Simulation summary

crystal  space group  experiment  theory  crystal density [g/cm³]  cohesive energy Ec [eV/atom]
SnO  Pca2_1, No. 29  SnO (P4/nmm): density 6.45 g/cm³ (given as specific gravity), cohesive energy 837.1 kJ/mol (atomisation enthalpy at 298 K)  r2SCAN meta-GGA  5.50  4.41